Computed values

amorphous SiO<sub>2</sub> surface bearing 4.1 OH groups per nm², reaction Mo(cht)(CO)3 → Mo(cht)(CO)2* + CO (Mo(cht)(CO)3 = tricarbonyl(cycloheptatriene)molybdenum) at a full inhibitor layer of trimethoxy(propyl)silane (bound by Si(nPr)(OMe)3 + H* → SiC5H13O2* + CH4O; 2.8 per nm²), cell footprint 1.45 nm², gas pressure set to 10 Pa by transition-state theory on ωB97M-V//r2SCAN+rVV10 (remark: not checked against measurements; a structure isn't fully relaxed; from a constrained structure, not a true saddle; one patch of a glass that a learned potential made; the slab has a lower form; with estimated vibrations) → lg(k/s⁻¹) for the reaction starting from the adsorbed state, 250 °C -28.7